Calculated properties

Formula  Space group  Theory  Remark  Result
HfVTi2N4  Cmmm  DFT (PBEsol)  -  DOS within ~0.2 eV of E_F 0.453 states/eV per atom; arithmetic mean of the Voigt and Reuss shear moduli 191.2 GPa; E_VRH 472.3 GPa; ν (Hill average) 0.235; speed of sound (longitudinal, polycrystalline) 8.200 km s⁻¹; transverse sound velocity v_t of the polycrystalline aggregate 4.826 km s⁻¹
TaWCN  Pmm2  DFT (PBEsol)  doubtful  dimensionless electron–phonon coupling λ_el-ph 0.093; electronic mean free path ℓ at 300 K 36.16 nm